Compound	Space group	Method	Result
Ni2PbO4	Fd-3m	HSE06	maximum spin magnetic moment on a single atom 1.734 Bohr magnetons
InGa$_2$PAs$_2$	I$\bar{4}$m2, #119	r²SCANh	calculated smallest direct gap 1.383 eV